First-principles data

wurtzite aluminum nitride (P63mc), Si–Y defect pair (Si_{Al}–Y_{Al}), charge 0, spin 1/2, about C1 symmetry, nucleus: Al with 4 N at 1.87 to 1.90 Å, 3.13 Å from the atom with the most spin; r2SCAN on HSE06 geometries (remark: the isotropic part lacks core polarization); isotropic ²⁷Al hyperfine coupling a 36.2 MHz; axial ²⁷Al hyperfine coupling b (A∥ = a + 2b) 1.92 MHz
sapphire (alumina), Y–Zn defect pair (Y_{Al}–Zn_{Al}), charge +1, spin 1, about C1 symmetry, nucleus: Al with 6 O at 1.83 to 2.01 Å, 1.89 Å from the atom with the most spin; PBEsol on HSE06 geometries (remark: the isotropic part lacks core polarization); isotropic ²⁷Al hyperfine coupling a -9.16 MHz; axial ²⁷Al hyperfine coupling b (A∥ = a + 2b) 0.38 MHz